compound	space group	measured	method	remark	E_f [eV atom⁻¹]
Au2CuMg3Y3	P-62m, hexagonal	-	PET-OMAD-S (machine-learned potential)	-	-0.54
AlGaLi2Se2Te2	P1, triclinic	-	PET-OMat-S (machine-learned potential)	-	-0.83
IrW3	Pm-3n, cubic	-	r²SCAN	-	-0.01
Ga2Al3Sb4P	Cm	-	r²SCAN	-	-0.29
TaW	Fd-3m, cubic	-	r²SCAN	-	-0.06
Cu2FePt3	Cmmm, orthorhombic	-	PET-OMat-S (machine-learned potential)	-	-0.19
Ru2Co5Ni3	P3m1	-	vdW-DF2	doubtful: it includes the strain energy of another functional's geometry	0.21
MgMo4O16Zn3	C2, monoclinic	-	r²SCAN	-	-2.15
Gd2S3-type Sc2O3	Pnma	Sc2O3 (C-type (bcc), Ia-3): formation enthalpy -1909 kJ/mol (298.15 K)	HSE06	-	-3.58
BMg2	C2/m, monoclinic	-	PET-OMAD-S (machine-learned potential)	-	-0.07
Sn2GeSi	P-3m1	-	HSE06	doubtful: it includes the strain energy of another functional's geometry	0.21
Ag4SiGeS6	Cm	-	SCAN	doubtful: it includes the strain energy of another functional's geometry	-0.37
AtBr3	Cmc2_1, orthorhombic	-	rVV10	-	-0.47
Pd5Sc4Y	P4/mmm, tetragonal	-	SOGGA	doubtful: it includes the strain energy of another functional's geometry	-0.84
AlK2LiP2	Ibam, orthorhombic	-	HSE06	doubtful: it includes the strain energy of another functional's geometry	-0.72
CuNbSn	Pnma, orthorhombic	-	PBEsol	-	-0.09